{"compound": "hydroxylated α-Al2O3(0001) slab carrying 15.3 bridging OH groups per square nanometer of surface", "system": "C atom (in a molecule with no bond to the surface; bonded to 2 H, O and C) of intact adsorbed EtOH, adsorbed at a surface density of 0.73 × 10¹⁴ per cm²", "method": "r2SCAN ΔSCF on r2SCAN+rVV10 geometries", "C 1s XPS peak position on a binding-energy scale zeroed at the adsorbate-free surface's vacuum level and calibrated with one measured line [eV]": 291.22}
{"compound": "(101)-oriented α-cristobalite SiO2 with a single-silanol surface concentration of 4.9 × 10¹⁴ cm⁻²", "system": "C atom (bonded to 3 H and C; one of 6 alike) of intact adsorbed La(iPrCp)3, adsorbed at a surface density of 0.61 × 10¹⁴ per cm²", "method": "PBEsol ΔSCF on r2SCAN+rVV10 geometries", "remark": "its lab check passed, but had no case like this", "C 1s XPS peak position on a binding-energy scale zeroed at the adsorbate-free surface's vacuum level and calibrated with one measured line [eV]": 289.75}
{"compound": "bare Ru(0001)", "system": "C atom (bonded to 3 F and C) of intact adsorbed CF3COOH, coverage 0.99 per nm²", "method": "r2SCAN ΔSCF on r2SCAN+rVV10 geometries", "remark": "its lab check passed, but had no case like this", "C 1s XPS peak position on a Fermi-referenced binding-energy scale calibrated with one measured line [eV]": 291.06}
{"compound": "(111) surface of iridium with 25% of its fcc hollows occupied by oxygen in a 2×2 superstructure", "system": "C atom (in C10H10Co2O4; bonded to O and 2 Co, and to Ir of the surface) of reacted dicobalt hexacarbonyl tert-butylacetylene (split into C10H10Co2O4 (on Ir), CO (on Ir and O) and CO2 (with O from the slab, with no bond to the surface)), adsorbed at a surface density of 0.98 × 10¹⁴ per cm²", "method": "PBEsol ΔSCF on r2SCAN+rVV10 geometries", "remark": "its lab check passed, but had no case like this; other products may be lower", "C 1s XPS peak position on a Fermi-referenced binding-energy scale calibrated with one measured line [eV]": 285.56}
{"compound": "clean RuAl(110)", "system": "C atom (bonded to H and 2 C, and to Ru of the surface) of intact adsorbed hexafluoroacetylacetone (enol), adsorbed at a surface density of 1.00 × 10¹⁴ per cm²", "method": "PBEsol ΔSCF on r2SCAN+rVV10 geometries", "remark": "its lab check passed, but had no case like this", "C 1s XPS peak position on a Fermi-referenced binding-energy scale calibrated with one measured line [eV]": 284.37}
{"compound": "Mo(110), with half a layer of O in threefold hollows (2×1)", "system": "C atom (bonded to 3 H and S) of intact adsorbed MeSH, coverage 0.89 per nm²", "method": "PBEsol ΔSCF on r2SCAN+rVV10 geometries", "remark": "its lab check passed, but had no case like this; at best metastable, as a reacted form is lower", "C 1s XPS peak position on a Fermi-referenced binding-energy scale calibrated with one measured line [eV]": 285.15}
{"compound": "gaseous bis(ethylcyclopentadienyl)ruthenium (Ru(EtCp)2)", "system": "C atom (bonded to 2 H and 2 C; one of 2 alike), isolated molecule", "method": "r2SCAN ΔSCF on r2SCAN+rVV10 geometries", "remark": "its lab check passed, but lacked some of these elements", "C 1s ionization potential (IP, relative to vacuum, aligned to one experimental line) [eV]": 290.43, "C 1s CLS relative to C coordinated to 4 H in an isolated CH4 molecule [eV]": -0.41, "initial-state component of the C 1s binding energy shift with respect to C coordinated by 4 H atoms in gaseous CH4 [eV]": 0.66, "screening term in ΔEB(C 1s) relative to C bound to 4 H in CH4(g) [eV]": -1.07}
{"compound": "NH2/NH-terminated β-Si3N4(0001) with 6.0 NH2 nm⁻² and 6.0 NH nm⁻²", "system": "C atom (in C4H11NSi; bonded to 3 H and C; one of 2 alike) of the adsorbed product of the step N-SiH2(NEt2)* + H → N-SiH2(NEtCHMe)* + H2 (earlier: SiH2(NEt2)2 binds at N-H and loses NEt2 as HNEt2), adsorbed at a surface density of 0.67 × 10¹⁴ per cm²", "method": "HSE06 ΔSCF on r2SCAN+rVV10 geometries", "remark": "its lab check passed, but had no case like this; the product may have lower forms", "C 1s XPS peak position on a binding-energy scale zeroed at the adsorbate-free surface's vacuum level and calibrated with one measured line [eV]": 289.35}